Simulation summary

C2N2 (space group Pbca, No. 61); DFT (r2SCAN); density 1.23 g/cm³; energy above competing phases 736 meV/atom; cohesive energy 5.47 eV/atom
ordered Ge0.125Si0.875 (space group P-43m, No. 215); hybrid DFT (HSE06); calculated least direct gap 0.95 eV; calculated band gap with spin-orbit coupling 0.92 eV
Ni3Sc2Si4 (space group Cmce, No. 64); the RPA on the bulk modulus (on r2SCAN's orbitals); bulk modulus by the RPA 151 GPa
ScInS2 (space group P63/mmc); r2SCANh; calculated least direct gap 2.25 eV; calculated band gap with spin-orbit coupling 1.05 eV; density 4.12 g/cm³; energy above competing phases 50 meV/atom
Al4FeGd (space group P2_1/m, No. 11); DFT (r2SCAN); formation energy -0.3 eV/atom
Pb4AuRb3 (space group Pmmn, No. 59); DFT (r2SCAN); calculated band gap 0.5 eV
L12 Mn3Ge; DFT (r2SCAN); net magnetic moment 0.0 μB/atom; vs measured: Mn3Ge (D0_22, I4/mmm): saturation moment per atom = 0.23 μB (298 K, composition Mn3.4Ge)
orthorhombic perovskite ScYO3; DFT (r2SCAN); formation energy -3.9 eV/atom
PbNi2Sc2 (space group Cmmm, No. 65), compare: mixture; LDA against the same mixture relaxed again; energy in LDA above the mixture of its competing phases 0.0 meV per atom
IrMn3Hf2 (space group R-3m, No. 166); DFT (r2SCAN); lead of the lowest order, collinear or not, over parallel spins 78 meV per magnetic atom
Sc2LiO3 (space group C2/m, No. 12); DFT (r2SCAN); shear modulus 100 GPa; Young's modulus 245 GPa
SbAsF6OHCl3 (space group Pnma, No. 62); hybrid DFT (HSE06); calculated band gap 4.5 eV